compound; space group; system; functional; remark; calculated band gap [eV]
MgZrRhIn; F-43m; (110) surface, 9.3 Å film; hybrid DFT (HSE06); -; 0.0
tetragonal intermetallic MgLaPd2Al; P4/nmm, #129; -; hybrid DFT (HSE06); -; 0.0
rhombohedral Ge1 O3 Sn1; R-3, #148; free-standing 2D crystal, 2 monolayers; HISS; -; 3.5
Ga4AlN3P2; C2; (100) surface, 7.7 Å film; PBEsol+D3; doubtful: the cells may differ in a second way, such as a distortion that only some of them made, so their differences needn't come from the stated change; 0.7
Zr2Ti2Se5S3; Cm; -; HSE06+D3(BJ); -; 0.7
orthorhombic Zr2TiN (zirconium titanium nitride); Immm, #71; (010) surface, 8.1 Å slab; DFT (r2SCAN); -; 0.0
triclinic intermetallic ScMg2Cu2; P-1, #2; -; hybrid DFT (HSE06); -; 0.0
monoclinic SrMnZrN3 (strontium manganese zirconium nitride); P21/m, #11; -; PBEsol+DMFT; -; 0.0